Task: estimate the HSE06 result for zinc hexafluorotitanate (ZnTiF$_{6}$) in No. 148.
Answer: theoretical minimum direct band gap 6.58 eV